Calculations on a neutral Pd-on-Pt antisite defect (Pd_Pt) in La4 Pd3 Pt1 in No. 25 (32-atom cell) with vdW-DF-C09 yield a density of states within about 0.4 eV of the Fermi energy of 0.781 states/eV per atom.
With BEEF-vdW, we obtain for Al1 Au4 Sn3 Sr2 in No. 115 a density of states within about 0.4 eV of the Fermi energy of 0.397 states/eV per atom.
Calculations on substitutional Be on the Ni site (Be_Ni) in epsilon-FeSi-type nickel monosilicide (1 in 16) with HSE06 yield a substitution energy of 2.46 eV.
With HSE06, we obtain for substitutional Mo on the Au site (Mo_Au) in L10 AuCu (1 in 16) a density of states within about 0.4 eV of the Fermi energy of 0.266 states/eV per atom.
With PBEsol+U, we obtain for the (110) surface of TiGeO4 in C2/m (3.5 Å film) a CBM depth below vacuum of 4.34 eV.
With WC, we obtain for Ni2 Si3 W1 in No. 26 a density of states within about 0.4 eV of the Fermi energy of 0.257 states/eV per atom.
With HSE06, we obtain for Ca1 O6 Pd1 Se1(11-20) surface in No. 149 (5.0 Å film) a VBM depth below vacuum of 7.83 eV.
Calculations on Sc3RhGa2 in P4/mmm with r2SCAN yield a heat of formation of -0.81 eV per atom.
With PBEsol, we obtain for a neutral H interstitial defect (H_i) in C3 Ga2 Hf8 N3 in No. 164 (48-atom cell, from the pure elements) an E_f of -0.19 eV.
With r2SCAN, we obtain for Ag1 Al8 Cu1 Ir2 Sc4 in No. 8 a heat of formation of -0.70 eV per atom.
With vdW-DF-cx, we obtain for La4RuCuAu2 in Pmm2 a density of states within about 0.4 eV of the Fermi energy of 0.804 states/eV per atom.
Calculations on As1 Cu1 Te3 in No. 36 with optPBE-vdW (remark: doubtful: it includes the strain energy of another functional's geometry) yield a heat of formation of 0.04 eV per atom.